Computed values

- amorphous Ga2O3 (a-Ga2O3), O atom (bonded to 3 Ga; 2.76 Å from the defect) at an O vacancy holding two H (charge 0; as two H on metals; the missing O was bonded to 3 Ga; nearest metals Ga at 1.8 Å, Ga at 1.9 Å, Ga at 2.0 Å, Ga at 2.8 Å and Ga at 3.2 Å): DFT-r2SCAN (remark: such values missed their lab check; a learned potential made the glass) ¹⁷O NMR quadrupolar coupling parameter C_Q 5.68 MHz, asymmetry parameter of the nuclear quadrupole interaction 0.51
- amorphous In-Ga oxide (In:Ga = 2:1), O atom (bonded to 2 In and 1 Ga; 3.12 Å from the defect) at an O vacancy (charge 0; the missing O was bonded to 3 In and 1 Ga; nearest metals In at 2.0 Å, In at 2.1 Å, In at 2.1 Å, Ga at 2.3 Å and Ga at 4.0 Å): DFT-r2SCAN (remark: such values missed their lab check; a learned potential made the glass; it may ionize in a larger cell) ¹⁷O NMR quadrupolar coupling parameter C_Q 4.40 MHz, asymmetry parameter of the nuclear quadrupole interaction 0.09